Calculated properties

- glassy InGaZnO<sub>4</sub>, reaction In-O + H2O → In-OH + H-O of one molecule with one In-O bond, at one 2.1 Å bond picked for a low product, with the attacked In bonded to 5 O, and the leaving O to 2 In and 2 Zn at angles of 101°, 119° and 128° to the bond, before the molecule comes: r2SCAN+rVV10 (remark: a learned potential made the glass) q<sub>Bader</sub>(attacked In) 1.92 e, Bader charge on the leaving O atom -1.25 e